DFT results

- Hf7Rh8Hg3Cd2 (space group No. 123), (001)-oriented surface, alt. termination: r²SCAN+rVV10 surface energy 0.65 J/m^2
- LuOCl (space group No. 166): HSE06 hybrid DFT theoretical minimum direct band gap 6.35 eV
- Pd2InAl (space group No. 4): r2SCAN meta-GGA E_f -0.71 eV/atom
- ZrNb4AlSn2 (space group No. 140): DFT (PBE) density 7.88 g/cm3, E_compound − E_competing phases 59 meV/atom, cohesive energy 5.75 eV/atom, density of states at the Fermi energy 0.66 per eV per atom
- CaAlSnH (space group No. 156): r²SCAN+rVV10 magnetic moment per atom 0.00 Bohr magnetons per atom
- MgIrPt2 (space group P4/mmm): r2SCAN meta-GGA density 16.90 g/cm3, E_compound − E_competing phases 116 meV/atom, cohesive energy 5.47 eV/atom, density of states at the Fermi energy 0.76 per eV per atom
- Ba2ZnTeO6 (space group No. 225): r²SCAN+rVV10 volume per atom 13.4 Å³ per atom
- RbBF4 (space group No. 215): r²SCAN+U, at the ground state's structure estimated energy gap from the Eu²⁺ 5d level to the bottom of the conduction band 1.34 eV
- ZrSnTe (space group P4/nmm), (001) surface: r²SCAN+rVV10 surface energy 0.55 J/m^2
- Hf2Bi (space group I4/mmm), (001) surface: r²SCAN+rVV10 surface energy 0.90 J/m^2
- Tl2CdCl4 (space group C2/c): r²SCAN+rVV10 density 5.64 g/cm3, E_compound − E_competing phases 32 meV/atom, cohesive energy 2.91 eV/atom
- Cu-doped Ru Σ7(21-30) GB: PBE work of separation (WoS) 4.54 J/m^2, grain boundary embrittling potency 0.819 eV per solute, weakest-bound solute segregation energy -0.789 eV, grain boundary excess length 0.596 Å
- MoS2: monolayer MoS2 with 2 O and 1 H added, and 1 Mo removed, structure c5f1a5: PBEsol ΔE vs. initial structure -1.51 eV
- PbEuTe2 (space group P4/mmm): r²SCAN+rVV10 elongation of the equilibrium crystal shape 1.06, equilibrium morphology flatness 1, area-weighted mean surface energy from the Wulff construction 0.40 J/m^2, formation energy of a 5 nm nanoparticle -1.097 eV/atom, relative area of the {001} form in the equilibrium morphology 32 %
- K3IrCl6 (space group No. 14): r2SCAN meta-GGA magnetic moment per atom 0.00 Bohr magnetons per atom
- 450 °C-annealed GaSb with a GaAs content of 45% and zinc doping of 10^17.8 cm⁻³ (growth conditions: 450 °C, anion share 0.5, 10^−1 bar hydrogen): HSE (33% exact exchange) defect energies in mass action log10 of the free hole concentration p in cm⁻³ 17.75, dopant supersaturation -0.638 eV
- Rb2CdO2 (space group Pbcn): r2SCAN meta-GGA volume per atom 21.2 Å³ per atom
- WMnB (space group Pnma), (102) surface: r2SCAN meta-GGA work function φ 4.77 eV
- ScZrF7 (space group P42nm): r2SCAN meta-GGA magnetic moment per atom 0.00 Bohr magnetons per atom
- Pd3Bi2Se2 (space group No. 12), (001)-oriented surface: r2SCAN meta-GGA surface energy 0.29 J/m^2
- hexagonal Gd2O3: r2SCAN meta-GGA E_f -3.69 eV/atom [experiment: Gd2O3 (Ia-3): formation enthalpy = -1819.6 kJ/mol (298.15 K)]
- Fe3AsP2 (space group P21/c): r2SCAN meta-GGA magnetic moment per atom 0.00 Bohr magnetons per atom
- BaSnF4 (space group P4/nmm): r²SCAN+rVV10 E_f -3.39 eV/atom
- NiRhP (space group No. 129), (111)-oriented surface, non-spin-polarized: r²SCAN+rVV10 work function φ 5.12 eV
- cerussite (PbCO3): DD-r²SCANH with spin-orbit coupling offset of the lowest direct gap above the band gap computed with DD-r²SCANH 0.09 eV
- LiBa2Si3 (space group P6/mmm), (20-21) surface: DFT (PBE) work function φ 2.95 eV
- NaLiMoO4 (space group No. 91): G0W0 with the Bethe-Salpeter equation (from r²SCAN) theoretical G0W0+BSE optical gap 4.61 eV, G0W0-BSE energy of the first direct exciton 4.61 eV, theoretical binding energy of the exciton associated with the optical gap 2.45 eV
- Ba4AuGaSn2 (space group Amm2), (001) surface: r²SCAN+rVV10 surface energy 0.38 J/m^2
- defect chalcopyrite HgGa2S4, (102)-oriented surface: HSE06, with the vacuum from r²SCAN+rVV10 IP (HSE06) 7.09 eV, electron affinity χ calculated with HSE06 4.39 eV
- PbLu3V4O16 (space group No. 82), gap: HSE06, wavelength: 589, thickness: 500: r²SCAN with independent particles and HSE06's gap, at long wavelengths n(0) (IPA) 2.21, static birefringence Δn (IPA) 0.150
- Gd2Cu2In (space group No. 127): r2SCAN meta-GGA E_f -0.39 eV/atom
- CaAcPtGe (space group Amm2): r2SCAN meta-GGA volume per atom 26.9 Å³ per atom